Compound; Space group; Case; Method; Remark; Result
Sr3Ag2Fe2O5S2; I4/mmm; neutral O vacancy (site 2 of 2), relative to the pure elements, supercell of 28 atoms; DFT (r2SCAN); not the ground state; defect formation energy 3.98 eV
SrPdIn4; P21/m; La substituting for Sr, 1 in 4; r2SCAN+SOC; -; average DOS within approximately ±0.4 eV of the Fermi level 0.358 states/eV per atom